Simulation summary

| Formula | Symmetry | Theory | G-modulus [GPa] | Young's modulus E [GPa] | Poisson's ratio ν | Volumetric mass density [g/cm3] | Bulk modulus −V(∂P/∂V) [GPa] | Universal anisotropy index A^U |
|---|---|---|---|---|---|---|---|---|
| Ba₃Rh₂RuO₉ | R3m, No. 160 | DFT (r2SCAN) | 46.1 | 121 | 0.31 | 6.90 | 109 | 0.58 |